DFT results

When a dilute Pb impurity in CsCl-type RuTi is calculated with DFT (r2SCAN), the solution energy of Pb is 0.93 eV, the solution enthalpy ΔH_sol of Pb at the solid solubility limit is 0.93 eV, the volume change per Pb solute atom is 7.1 Å3 and the binding energy between a vacancy and a solute Pb atom is 0.20 eV.